DFT results

## one Ca atom on free-standing pristine monolayer GaSe
rev-vdW-DF2 on r2SCAN+rVV10 geometries results
remark: not checked against measurements
Eb for penetration through the sheet, from the landing site: 1.54 eV

## one Li atom on free-standing monolayer 1H-WS2 with two neighbouring S vacancies in the upper face
RPBE on r2SCAN+rVV10 geometries results
remark: not checked against measurements
crossing barrier from the upper face to the lower face, with the landed adatom as initial state: 5.25 eV
penetration barrier from below, relative to the landing site: 5.13 eV

## one Fe atom on substrate-free graphene with a complex of one C vacancy and 3 N substitutionals on its rim sites
RPBE on r2SCAN+rVV10 geometries results
remark: not checked against measurements; leaving the opening costs more
Eb for penetration through the sheet, from the landing site: 1.77 eV

## one Re atom on free-standing nanoporous graphene with a F-terminated one-ring pore (6 C atoms removed, 6 rim atoms each bonded to one F)
RPBE on r2SCAN+rVV10 geometries results
remark: not checked against measurements; a trap on the path costs more to leave
Eb for penetration through the sheet, from the landing site: 1.08 eV

## one Cs atom on a free-standing pristine WS₂ monolayer with the trigonal prismatic 1H structure
RPBE on r2SCAN+rVV10 geometries results
remark: not checked against measurements
Eb for penetration through the sheet, from the landing site: 15.53 eV
Eb for penetration through the sheet, from the most stable site: 15.55 eV

## lone Nb atom on a substrate-free h-BN monolayer having a single vacancy at an B site
RPBE on r2SCAN+rVV10 geometries results
remark: not checked against measurements; assumes that the spin changes freely; leaving the opening costs more
Eb for penetration through the sheet, from the landing site: 1.59 eV

## one Au atom on substrate-free monolayer 1H-WSe₂ with an isolated O_Se point defect in the top Se sublayer
HSE06+rVV10 on r2SCAN+rVV10 geometries results
remark: not checked against measurements
crossing barrier from the upper face to the lower face, with the landed adatom as initial state: 3.88 eV
penetration barrier from below, relative to the landing site: 3.88 eV

## Hf adatom on a free-standing 1H-WS₂ monolayer with a V_S2 column vacancy (top and bottom S of the same column missing)
RPBE on r2SCAN+rVV10 geometries results
remark: not checked against measurements
Eb for penetration through the sheet, from the landing site: 5.50 eV

## Ru adatom on free-standing single-layer 1H-MoS₂ under 6% biaxial tensile strain, with one S vacancy in the top face and one in the bottom face as close as possible
HSE06+rVV10 on r2SCAN+rVV10 geometries results
remark: not checked against measurements; assumes that the spin changes freely; leaving the opening costs more
Eb for penetration through the sheet, from the landing site: 0.44 eV
Eb for penetration through the sheet, from the most stable site: 0.39 eV

## one zinc atom on free-standing monolayer 1H-MoSe₂ with one molybdenum vacancy
r2SCAN+rVV10 results
remark: not checked against measurements; leaving the opening costs more
Eb for penetration through the sheet, from the landing site: 0.00 eV

## one Bi atom on free-standing graphene with a six-atom hole (one ring) whose 6 rim atoms each carry one F
HSE06+rVV10 on r2SCAN+rVV10 geometries results
remark: not checked against measurements; a trap on the path costs more to leave; the highest hop lies on one face, not in the crossing
Eb for penetration through the sheet, from the landing site: 1.58 eV

## Cs adatom on a free-standing 1H-TaS₂ monolayer with a V_S2 column vacancy (top and bottom S of the same column missing)
RPBE on rev-vdW-DF2 geometries results
remark: not checked against measurements
Eb for penetration through the sheet, from the landing site: 5.64 eV

## one Cs atom on free-standing nanoporous graphene with a F-terminated one-ring pore (6 C atoms removed, 6 rim atoms each bonded to one F)
rev-vdW-DF2 on r2SCAN+rVV10 geometries results
remark: not checked against measurements
Eb for penetration through the sheet, from the landing site: 3.20 eV

## single Sr atom on freestanding pristine graphene
HSE06+rVV10 on r2SCAN+rVV10 geometries results
remark: not checked against measurements; assumes that the spin changes freely
Eb for penetration through the sheet, from the landing site: 13.82 eV

## one molybdenum atom on free-standing monolayer 1H-WS₂ with one tungsten vacancy
r2SCAN+rVV10 results
remark: not checked against measurements; the atom falls into the opening, which then holds it; leaving the opening costs more
Eb for penetration through the sheet, from the landing site: 0.00 eV

## Au adatom on a free-standing 1H-MoSe₂ monolayer with a V_Se2 column vacancy (top and bottom Se of the same column missing)
rev-vdW-DF2 on r2SCAN+rVV10 geometries results
remark: not checked against measurements
Eb for penetration through the sheet, from the landing site: 2.31 eV